First-principles data

crystal & space group & theory & remark & ΔE$_{mix}$ vs. R3m BeGeAs$_2$ and R3m BeGeP$_2$ [meV/atom] \\
\hline
Be$_2$Ge$_2$AsP$_3$ & Pm & optB88-vdW & doubtful: it includes the strain energy of another functional's geometry & 1.929 \\